r²SCAN run on monoclinic HfO2 (P21/c, no. 14), Mo_i defect, net spin 1 μB at charge +3 and 2 μB at charge +2, in a metastable form at charge +3 (remark: such values missed their lab check) finished: Franck–Condon shift dFC in charge state +3, from the geometry of charge state +2 = 0.89 eV, Huang–Rhys S of the final charge state +3 after a vertical transition at the geometry of charge state +2 = 19, effective vibrational quantum ħΩ at charge +3 along the generalized coordinate Q between charge states +3 and +2 = 38 meV, Franck–Condon shift dFC in charge state +2, from the geometry of charge state +3 = 0.89 eV, Huang–Rhys S of the final charge state +2 after a vertical transition at the geometry of charge state +3 = 20, effective vibrational quantum ħΩ at charge +2 along the generalized coordinate Q between charge states +3 and +2 = 37 meV